First-principles data

We ran DFT-r2SCAN on V13W3 (space group Amm2) and found that its electronic DOS in a window of about ±0.4 eV centered on the Fermi energy is 1.373 states/eV per atom.
When the (11-20) surface of TiMo2 (space group P-3m1, No. 164) (8.8 Å film) is calculated with r2SCAN+rVV10+SOC, the theoretical E_gap is 0.00 eV.
When substitutional Mg on the Ti site (Mg_{Ti}) in titanium disilicide (TiSi2) (space group P3212, No. 153) (1 in 9) is calculated with DFT-HSE06, the ΔE_sub is 2.94 eV.
We ran r2SCAN+rVV10 on a neutral H interstitial (H_{i}) in NbCo4Ag (space group F-43m, No. 216) (24-atom cell) and found that its electronic DOS in a window of about ±0.4 eV centered on the Fermi energy is 0.875 states/eV per atom, its near-EF spin polarization is -45.25 %, its net spin magnetic moment per cell is 22.44 μB and its maximum local spin moment is 1.793 μB.
When B1 yttrium nitride is calculated with DFT-r2SCAN, the a is 4.896 angstrom, the ρ is 5.825 g/cm^3, the mean nearest-neighbor separation is 2.448 angstrom and the average distance between Y and its 6 nearest neighbours is 2.448 angstrom. Experimentally, YN (Fm-3m) has a = 4.877 Å (NaCl type, 296 K) and a density of 5.9 g/cm³.
We ran PBEsol+DMFT on a (10-10) surface slab of Zr6CuAs2 (about 13 Å thick (on the ordered crystal's own axes), with Ti for the outermost Zr) and found that its long-time d-shell moment in the paramagnet (maximum over sites) is 0.528 μB, its instantaneous d-shell moment (maximum over sites) is 1.696 μB and its QP mass enhancement is 1.147.
When NdIrInGa4 (space group P4/mmm) is calculated with DFT-PBEsol, the atomic volume is 19.0 Å3/atom.
When a 2D sheet of ZrOTe (space group P4/nmm, No. 129) (2 layers) is calculated with HSE06+D3, the cleaving energy is 0.30 J m⁻².
When the (010) surface of Fe2Pd7 (space group Fmmm, No. 69) (11.3 Å film) is calculated with optPBE-vdW, the magnetic moment is 0.98 μB per atom.
We ran DFT-HSE06 on the (100) surface of CaAl2Te4 (space group I422, No. 97) (16.0 Å film) and found that its theoretical lowest direct bandgap is 2.391 eV.
We ran r2SCAN+rVV10 on a neutral missing Zn atom (v_{Zn}) in Zn2CrAl3O8 (space group R-3m, No. 166) (28-atom cell) (remark: doubtful: the run may have ended in a false, metastable or unconverged electronic or spin state) and found that its theoretical maximum gap around the Fermi energy is 1.233 eV and its theoretical highest occupied to lowest unoccupied eigenvalue gap is 0.000 eV.
When WMo3S4Te4 (space group Pmm2) is calculated with DD-PBE0, the theoretical maximum gap around the Fermi energy is 0.994 eV and the theoretical highest occupied to lowest unoccupied eigenvalue gap is 0.994 eV.